## bare Mo(110) slab, reaction SiMe3Cl → C3H8ClSi* + H* (by C-H scission; SiMe3Cl = chlorotrimethylsilane), 1.12 nm² of surface per supercell
optB88-vdW//r²SCAN+rVV10 results
remark: not checked against measurements
ΔE, separated reactants → adsorbed products, annealed surface: -1.44 eV

## cyclo[C(CCH)CCHCHCHCH]* → cyclo[CCCHCHCHCH]* + CHC* on the Ru(10-15) surface
r²SCAN+rVV10//rev-vdW-DF2 results
remark: not checked against measurements
energy of reaction with all species adsorbed separately: -0.04 eV